Co on the Ni site at the Σ3 (111)[1-10] symmetric tilt grain boundary of CsCl-type NiAl, 1.76 at/nm² of solute by DFT (r2SCAN) => minimum Co-Al distance 2.48 Å, minimum Co-Ni distance 2.75 Å, Bader-analysis charge state of the cobalt solute (negative = electrons gained) -1.68 e, grain boundary expansion relative to the clean boundary, measured along the boundary normal 0.00 Å
ScAl [Pm-3m], Re migration by the vacancy mechanism, on Al's site, paired with a vacancy of Al by RPBE on r²SCAN geometries (remark: not checked against measurements) => binding energy of the solute–vacancy pair (positive values mean binding) -0.03 eV
DB_In (back bonds to 2 P + 1 O) near the Al2O3/InP interface on the In-terminated (001) face of InP, 0.5 Å into the InP from interface 1, the upper cation-terminated (001) face of InP against Al2O3, total charge 0, reaction: In• + HCl → In-Cl + H by LC-ωPBE + transition-state theory with a kT/h prefactor (remark: one path at one site in one model; the released atom ends up bonded, not free; a higher saddle may be missing; not checked against measurements) => base-10 logarithm of the zero-point-corrected forward rate in s⁻¹ at 125 °C 0.3, base-10 logarithm of the zero-point-corrected forward rate in s⁻¹ at 400 °C 5.7
dication [In(C3H7NO2)(OH)(H2O)4]²⁺ in water, octahedral, singlet, ligand bound by 1 carboxyl O, protonated at amine N; ligand, in any protonation state: L-alaninate by ωB97M-V/SMD//B3LYP-D4 with no outer waters => HOMO level -10.900 eV, E(LUMO) (may correspond to a diffuse state) 0.078 eV, ΔE_solv (continuum model) -882.9 kJ/mol, dipole moment in the center-of-mass frame 18.28 D